Calculations on a neutral missing sulfur atom (v(S)) in tetragonal Ga2S2Te (No. 109) (30-atom cell, chemical potentials of the pure elements) with PBEsol yield a ΔEf of 2.11 eV.